DFT results

At the transition-state theory on PBEsol with r2SCAN+rVV10's prefactor level, a single Pb atom adsorbed on W(100) (remark: the same calculation in r2SCAN+rVV10 missed its lab check on barriers) shows a Γ_hop per path in the second easiest direction at 25 °C of 2.4e-08 s⁻¹, a Γ_hop per path in the second easiest direction at 100 °C of 0.00026 s⁻¹, a Γ_hop per path in the second easiest direction at 250 °C of 10 s⁻¹ and a Γ_hop per path in the second easiest direction at 400 °C of 3700 s⁻¹.